DFT results

## K₂WBr₆ (I4/m)
r2SCAN+U results
formation enthalpy: -1.25 eV atom⁻¹
lab value: K2WBr6 (phase not stated): formation enthalpy = -1085 kJ/mol (single crystal, 298 K)